Compound & Space group & Method & Result & measured \\
\hline
tetragonal Zn$_{5}$S$_{3}$F$_{4}$ & P-4m2 & r2SCAN+rVV10 & mass density 4.27 g/cc; formation energy with respect to competing phases 43 meV per atom; cohesive energy E$_{c}$ 3.52 eV atom⁻¹ & - \\
cubic molybdenum(VI) oxide & I23 & r2SCAN & mass density 4.47 g/cc; formation energy with respect to competing phases -31 meV per atom; cohesive energy E$_{c}$ 5.61 eV atom⁻¹ & MoO3 (Pnma): density = 4.696 g/cm³ (299 K); MoO3 (rhombic, Pnma): cohesive energy = 5.5367 eV per atom (0 K) \\
monoclinic Ta$_{4}$W$_{4}$CuHg & C2/m & r2SCAN & mass density 16.93 g/cc; formation energy with respect to competing phases 96 meV per atom; cohesive energy E$_{c}$ 6.80 eV atom⁻¹; electronic DOS g(E$_{F}$) 0.60 per eV per atom & - \\
rhombohedral lithium aluminum disulfide & R-3m & r2SCAN+rVV10 & mass density 2.59 g/cc; formation energy with respect to competing phases 48 meV per atom; cohesive energy E$_{c}$ 4.30 eV atom⁻¹ & - \\
orthorhombic Ta$_{10}$Ir$_{2}$Ga$_{3}$ & Pnnm & r2SCAN & mass density 16.00 g/cc; formation energy with respect to competing phases 53 meV per atom; cohesive energy E$_{c}$ 7.23 eV atom⁻¹; electronic DOS g(E$_{F}$) 0.66 per eV per atom & - \\
rhombohedral V$_{3}$C$_{2}$ & R-3c & r2SCAN & mass density 5.77 g/cc; formation energy with respect to competing phases 50 meV per atom; cohesive energy E$_{c}$ 6.40 eV atom⁻¹; electronic DOS g(E$_{F}$) 0.71 per eV per atom & - \\
AlTi2Nb26S48 & P-31m & r2SCAN & mass density 4.69 g/cc; formation energy with respect to competing phases 0 meV per atom; cohesive energy E$_{c}$ 5.52 eV atom⁻¹; electronic DOS g(E$_{F}$) 0.42 per eV per atom & - \\
orthorhombic Pd$_{33}$Se$_{4}$ & Amm2 & r2SCAN+rVV10 & mass density 10.64 g/cc; formation energy with respect to competing phases 40 meV per atom; cohesive energy E$_{c}$ 4.31 eV atom⁻¹ & - \\
rhombohedral PdGa$_{5}$Al$_{3}$O$_{14}$ & R3 & r2SCAN & mass density 5.41 g/cc; formation energy with respect to competing phases 69 meV per atom; cohesive energy E$_{c}$ 5.20 eV atom⁻¹ & - \\
beta-alumina-type KFe$_{11}$O$_{17}$ & - & r2SCAN+U & mass density 4.22 g/cc; formation energy with respect to competing phases 12 meV per atom & - \\
tetragonal copper nitrate & I4$_{1}$/a & r2SCAN+U+rVV10 & mass density 2.37 g/cc; formation energy with respect to competing phases 41 meV per atom & - \\
monoclinic NaNiSi$_{2}$O$_{6}$ & C2/c & r2SCAN & mass density 3.83 g/cc; cohesive energy E$_{c}$ 5.55 eV atom⁻¹ & - \\
C15 ZrFe2 & Fd-3m & PBEsol & mass density 8.12 g/cc; formation energy with respect to competing phases -79 meV per atom; electronic DOS g(E$_{F}$) 0.77 per eV per atom & density = 7.69 g/cm³ \\
SrZnSi & I41md & r2SCAN & mass density 4.25 g/cc; formation energy with respect to competing phases 82 meV per atom; cohesive energy E$_{c}$ 3.08 eV atom⁻¹; electronic DOS g(E$_{F}$) 0.38 per eV per atom & SrZnSi (Ni2In type, P63/mmc): density = 4.13 g/cm³ (direct density measurement) \\
tetragonal La$_{4}$ZrN$_{5}$ & I4 & r2SCAN & mass density 6.90 g/cc; formation energy with respect to competing phases 12 meV per atom; cohesive energy E$_{c}$ 6.14 eV atom⁻¹; electronic DOS g(E$_{F}$) 0.21 per eV per atom & - \\
CsAgZn12Al2 & Amm2 & r2SCAN+rVV10 & mass density 6.16 g/cc; formation energy with respect to competing phases 47 meV per atom; cohesive energy E$_{c}$ 1.97 eV atom⁻¹; electronic DOS g(E$_{F}$) 0.21 per eV per atom & - \\
zinc-blende copper iodide & - & r2SCAN & mass density 5.79 g/cc; cohesive energy E$_{c}$ 2.77 eV atom⁻¹ & density = 5.59 g/cm³ (marshite), cohesive energy = 2.65 eV per atom \\
hexagonal Zr$_{2}$GeN & P6$_{3}$/mmc & r2SCAN & mass density 7.04 g/cc; formation energy with respect to competing phases 138 meV per atom; cohesive energy E$_{c}$ 6.29 eV atom⁻¹; electronic DOS g(E$_{F}$) 0.39 per eV per atom & - \\
tetragonal SrMnGe & P4/nmm & r2SCAN & mass density 4.94 g/cc; formation energy with respect to competing phases -68 meV per atom; cohesive energy E$_{c}$ 3.54 eV atom⁻¹ & - \\
hexagonal HgZn$_{6}$O$_{7}$ & P6$_{3}$ & r2SCAN+rVV10 & mass density 6.77 g/cc; formation energy with respect to competing phases 33 meV per atom; cohesive energy E$_{c}$ 3.66 eV atom⁻¹ & - \\
hexagonal La$_{3}$MnSi$_{5}$ & P-62m & r2SCAN & mass density 5.16 g/cc; formation energy with respect to competing phases 14 meV per atom; cohesive energy E$_{c}$ 4.97 eV atom⁻¹; electronic DOS g(E$_{F}$) 0.40 per eV per atom & - \\
Ag2HgSiSe3S & Cm & r2SCAN+rVV10 & mass density 6.11 g/cc; formation energy with respect to competing phases 42 meV per atom; cohesive energy E$_{c}$ 3.20 eV atom⁻¹ & - \\
monoclinic Li$_{3}$Ag$_{5}$Cd$_{8}$In$_{8}$S$_{24}$ & P2 & r2SCAN & mass density 4.45 g/cc; formation energy with respect to competing phases 20 meV per atom; cohesive energy E$_{c}$ 3.23 eV atom⁻¹ & - \\
monoclinic Y$_{4}$C$_{7}$ & P2$_{1}$/c & r2SCAN & mass density 4.59 g/cc; formation energy with respect to competing phases -40 meV per atom; cohesive energy E$_{c}$ 6.79 eV atom⁻¹ & - \\